{"formula": "AuNi2", "sg": "I4/mmm, No. 139", "xc": "DFT-HSE06", "remark": "doubtful: the cell isn't fully relaxed", "net magnetization [Bohr magnetons per atom]": 0.6}
{"formula": "WPt2Ni", "sg": "P4/mmm", "xc": "optB86b-vdW", "net magnetization [Bohr magnetons per atom]": 0.2}